formula  space group  case  functional  remark  result
Al(CH3)2Cp adsorbed on Al-terminated Ni2Al3(10-11)  -  -  rev-vdW-DF2  this method missed its lab check on binding energies; an adsorbate's ring lies on the surface, and has nearly left its metal  harmonic Gibbs free energy of adsorption at 10 Pa and 200 °C -0.36 eV; harmonic Gibbs free energy of adsorption at 10 Pa and 300 °C -0.03 eV; harmonic Gibbs free energy of adsorption at 10 Pa and 400 °C 0.30 eV
amorphous GeO2  -  reaction Ge-O + HBr → Ge-Br + H-O of one molecule with one Ge-O bond, at one 1.74 Å bond picked for a low product, with the attacked Ge bonded to 4 O, and the leaving O to 2 Ge at an angle of 136° to the bond, in the product  r2SCAN+rVV10  a learned potential made the glass; the attacked bond doesn't fully break  internuclear distance r between the attacked germanium and the leaving oxygen 2.07 angstrom; separation between the Ge under attack and the incoming molecule's Br 2.30 angstrom; Br(molecule)–H(transferred) distance 3.73 angstrom; internuclear distance r from the migrating H to the leaving-group O 0.99 angstrom
H interstitial in amorphous In-Ga-Zn-O (In:Ga:Zn = 2:1:2)  -  structure 3, 161 atoms per cell  HSE06 (relaxed in HSE06) + transition-state theory with r2SCAN prefactors  a learned potential made the glass; the activation energy is too high, to judge by measurements  lg(D / cm² s⁻¹) at 100 °C for q = +1 -16.0; lg(D / cm² s⁻¹) at 200 °C for q = +1 -13.1; lg(D / cm² s⁻¹) at 300 °C for q = +1 -11.2
rutile TiO2  P4_2/mnm  Pt dopant on a Ti site, net spin moment: 1 μB for charge +1, 0 μB for charge 0  DD-r2SCAN  depends on the cell's size  mass-weighted atomic displacement between the relaxed +1 and 0 charge states 2.41 amu^½ Å; max. atomic displacement, +1/0 0.14 angstrom
bare MgO(100)  -  ordered monolayer of the sulfonic acid C12H26O3S (R-SO3H → RSO3* + H*, R = dodecyl, H* on a surface anion), 4.55 molecules per nm², 2 per cell  optB88-vdW on rev-vdW-DF2 geometries  not checked against measurements  reaction energy per molecule relative to the uncoated surface and gas-phase molecules (negative = favorable) -3.49 eV
Al substituting for Si at the coincidence interface of tetragonal MoSi2(110) with β-Si3N4(0001)  -  substituting on the most open Si site, one solute atom per 0.53 nm², matched at 3:1 surface cells, rotated by 29.9°, Si3N4 strained by 3.1% and 2.8%  r2SCAN  not checked against measurements; an idealized interface, with no sites tried inside the Si3N4  E_seg relative to a substitutional site in bulk MoSi2 (negative if bound) 0.35 eV
LaCl3(10-10)  -  ligand transfer Cl* + Hacac → acac* + HCl, which hands acac to a top La atom (originally bonded to 8 Cl), 1.96 nm² cell  transition-state theory on r2SCAN+rVV10  this method missed its lab check on barriers; a lower path may exist; the products lie above the transition state  common logarithm of the reaction frequency per free site in s⁻¹ at 350 °C, gas supplied at 1 Torr 4.0; log10 of the first-order rate constant in s⁻¹ for reaction of the adsorbed reactant at 150 °C 4.2; log10 of the first-order rate constant in s⁻¹ for reaction of the adsorbed reactant at 250 °C 6.0; log10 of the first-order rate constant in s⁻¹ for reaction of the adsorbed reactant at 350 °C 7.2
amorphous mixed oxide of indium, gallium and zinc in the atomic proportions 1:1:2  -  Zn atom (bonded to 4 O; 3.06 Å from the defect) at interstitial H (charge -1; as H on metal; nearest metals Zn at 1.7 Å, In at 2.0 Å, In at 2.8 Å, Zn at 3.1 Å and Ga at 3.4 Å)  HSE06 on r2SCAN geometries  such values missed their lab check; a learned potential made the glass; usually not the lowest form at this charge  zinc-67 quadrupolar coupling C_Q 31.8 MHz
a Ga dangling bond (backed by three As) near the interface of Al2O3 on In0.5Ga0.5As(110)  -  1.2 Å into the In0.5Ga0.5As from interface 1, the upper (110) face of In0.5Ga0.5As against Al2O3, total charge -1, reaction: Ga-H + H in a bond of the channel → bare Ga + H2  r2SCAN  one path at one site in one model; the bonds that change differ from those named; only H's modes are counted; not checked against measurements  zero-point energy correction to the forward activation energy, with hydrogen -0.075 eV; zero-point vibrational energy (ZPVE) correction to the forward barrier height, deuterium case -0.053 eV; zero-point energy correction to the reverse barrier for hydrogen -0.113 eV; zero-point energy correction to the reverse barrier for deuterium -0.080 eV; ZPE(final state) − ZPE(initial state), H isotope 0.037 eV; ΔE_ZPE (reaction, D) 0.026 eV
freestanding (110)-oriented monoclinic Hf0.5Zr0.5O2 (P21/c) thin film with a thickness of 8 cation layers  -  alternating Hf/Zr layers, coverage of 3 HF per 38 Å² surface cell on each side  r2SCAN+rVV10  not checked against measurements; sensitive to the arrangement of H  average bond distance in metal layer 1 counting from the face with the higher vacuum energy 2.106 angstrom; average bond distance in metal layer 2 counting from the face with the higher vacuum energy 2.126 angstrom; average bond distance in metal layer 3 counting from the face with the higher vacuum energy 2.136 angstrom; average bond distance in metal layer 4 counting from the face with the higher vacuum energy 2.135 angstrom; average bond distance in metal layer 5 counting from the face with the higher vacuum energy 2.136 angstrom; average bond distance in metal layer 6 counting from the face with the higher vacuum energy 2.136 angstrom
ZrO2 in space group Pca2₁ (No. 29)  -  (101) film, biaxial strain ε = -3%, lowest-lying unconstrained +P to −P path found, 32 f.u.  r2SCAN+rVV10  -  volume per cation site (TS) 33.86 Å3; calculated electronic band gap (at the transition state) 4.62 eV
orthorhombic PdSi  Pnma  MnP prototype, b < a < c setting, [010] tensile loading, other stresses relaxed to zero  RPBE  not checked against measurements; in r2SCAN an instability sets in before the peak  engineering tensile strain at peak stress 20 %